{"compound": "Ti₂N₂FBr", "system": "neutral V(Ti) defect (4-fold site) in a sheet, calculated in a cell of 24 atoms", "method": "GGA-PBEsol", "vertical distance between the top and bottom atoms [Å]": 5.257, "average outward movement of the atoms coordinating the defect site [Å]": 0.090, "maximum host-atom displacement [Å]": 0.992}
{"compound": "rhombohedral Mg₂TiGeO₆", "space_group": "R3, rhombohedral", "system": "neutral Ti(Mg) defect (site 2 of 2), calculated in a cell of 40 atoms", "method": "GGA-PBEsol", "net spin magnetisation per cell [Bohr magnetons]": 2, "largest local magnetic moment (spin contribution) [Bohr magnetons]": 0.584}
{"compound": "rhombohedral HgZnSe₂", "space_group": "R3m, rhombohedral", "system": "Ga(Hg) defect, in-plane biaxial strain of -1%, (0001) orientation (pseudocubic {111}), 1-in-7 substitution", "method": "GGA-PBEsol", "calculated HOMO-LUMO energy gap ΔE_HL [eV]": 0.000}
{"compound": "orthorhombic Pt₂GeSi", "space_group": "Pmn2₁, orthorhombic", "method": "GGA-PBEsol", "unit-cell parameter a [Å]": 3.627, "b [Å]": 5.708, "length of lattice vector c [Å]": 6.002, "theoretical density [g cm⁻³]": 13.12, "average nearest-neighbor distance [Å]": 2.459, "smallest interatomic separation [Å]": 2.421}
{"compound": "Hf₃S₄Se₂", "system": "neutral V(Se) defect in a sheet, calculated in a cell of 27 atoms", "method": "GGA-PBE", "remark": "doubtful: the k-mesh, or the interpolation on it, may be too coarse", "work function φ [eV]": 4.8}
{"compound": "Pb4S3Se", "space_group": "R-3m", "system": "neutral Se vacancy, 32-atom cell, from the pure elements", "method": "GGA-PBE", "energy of formation [eV]": 2.3}
{"compound": "orthorhombic AsSbSe₃", "space_group": "Pnma, orthorhombic", "system": "Si(Sb) defect, 1 out of 8", "method": "rVV10", "calculated HOMO-LUMO energy gap ΔE_HL [eV]": 0.000}
{"compound": "trigonal AgSbSeTe(112̄0) slab", "space_group": "P3m1, trigonal", "system": "t_film = 4.2 Å", "method": "GGA-PBE", "VBM depth below vacuum [eV]": 5.1}
{"compound": "trigonal InGaAsP(112̄0) slab", "space_group": "P3m1, trigonal", "system": "t_film = 8.3 Å", "method": "GGA-PBEsol", "remark": "doubtful: it includes the strain energy of another functional's geometry", "surface energy γ [J/m²]": 0.6}
{"compound": "Ta5VC6", "space_group": "C2/m", "system": "(100) surface, 19.8 Å film", "method": "GGA-PBE", "remark": "doubtful: it includes the strain energy of another functional's geometry", "surface energy γ [J/m²]": 1.3}
{"compound": "hexagonal Si₂CGe", "space_group": "P6₃mc, hexagonal", "system": "P(C) defect, 1 out of 8", "method": "GGA-PBE", "energy of substitution [eV]": -0.8}
{"compound": "1T-hafnium diselenide", "system": "nanosheet, 2 layers thick", "method": "LDA", "conduction band minimum below the vacuum level [eV]": 5.3}
{"compound": "monoclinic SiCO₄", "space_group": "P2₁, monoclinic", "system": "Ga(C) defect, 1 out of 4", "method": "GGA-PBEsol", "unit-cell parameter a [Å]": 4.631, "b [Å]": 4.670, "length of lattice vector c [Å]": 6.371, "avg. dopant–NN distance (4 neighbors) [Å]": 1.828, "volume change per atom [%]": 16.07}
{"compound": "orthorhombic Ge₂NBr", "space_group": "Pmn2₁, orthorhombic", "system": "nanosheet, 1-layer", "method": "r²SCAN", "VBM depth below vacuum [eV]": 5.7}
{"compound": "tetragonal yttrium oxybromide (YOBr)", "space_group": "P4/nmm, tetragonal", "method": "PBE0@PBE", "calculated band gap [eV]": 6.7}
{"compound": "cubic zirconium nitride(110) slab", "system": "t_film = 8.1 Å", "method": "GGA-PBEsol", "remark": "doubtful: it includes the strain energy of another functional's geometry", "surface energy γ [J/m²]": 2.9}